First-principles data

crystal	case	theory	remark	Franck–Condon (vertical) transition level from charge 0 to +1, above Ev of a-InGaZnO₄ [eV]	ionic relaxation energy in charge state +1 after a vertical transition from charge state 0 [eV]	1D configuration coordinate offset ΔQ, charge states +1/0 [amu^½ Å]
O_i near the a-SiO₂/a-InGaZnO₄ interface	5.1 Å deep into amorphous InGaZnO₄ (interface 1), Q = +2 bonded to 1 O, Q = 0 bonded to 1 Ga + 1 In + 1 Zn	HSE06	one site in one model; a metastable level; includes a wider rearrangement of the stack; the defect moves or rebonds away from this site; its depth differs with its charge; this method missed its lab check; includes rebonding	-0.10	1.55	27.7